{"formula": "Pb substituting for Al at the Σ7 (321)[-111] symmetric tilt grain boundary in fcc Al", "case": "GB coverage of one Pb atom per 0.30 nm², uniaxial strain along the GB normal at 0 K with no lateral strain, 52-site bicrystal supercell, shortest dimension 4.9 Å, 14 Å between GBs, zero strain at the solute-free bicrystal length, positive in tension", "xc": "r²SCAN", "normal component of stress at 0% extension [GPa]": -2.9, "normal component of stress at 3% extension [GPa]": 0.4, "normal component of stress at 6% extension [GPa]": 2.2}
{"formula": "Σ5 (310)[001] symmetric tilt grain boundary in bcc Mo", "case": "uniaxial strain along the GB normal at 0 K with no lateral strain, 52-site bicrystal supercell, shortest dimension 5.2 Å, 13 Å between GBs, E_cut = 520 eV, zero strain at the clean bicrystal length, positive in tension", "xc": "r²SCAN", "remark": "not fully relaxed", "normal component of stress at 12% extension [GPa]": 18.5}
{"formula": "Bi solute occupying a host-atom site in the Σ5 (310)/[001] symmetric tilt GB of fcc Cu", "case": "GB coverage of one Bi atom per 0.20 nm², uniaxial strain along the GB normal at 0 K with no lateral strain, 40-site bicrystal supercell, shortest dimension 3.6 Å, 12 Å between GBs, zero strain at the solute-free bicrystal length, positive in tension", "xc": "RPBE", "remark": "not fully relaxed", "normal component of stress at 24% extension [GPa]": 6.2, "normal component of stress at 27% extension [GPa]": 6.3}
{"formula": "the Σ3 (111)[1-10] symmetric tilt grain boundary in CsCl-type RhAl", "case": "pulled along its normal at 0 K with the lateral lattice held, 28-site bicrystal 4.2 Å across at its narrowest with boundaries 12 Å apart, 450 eV cutoff, strain counted from the clean bicrystal's length, tension positive", "xc": "r²SCAN", "remark": "not fully relaxed", "normal component of stress at 15% extension [GPa]": 13.1, "normal component of stress at 18% extension [GPa]": 12.7}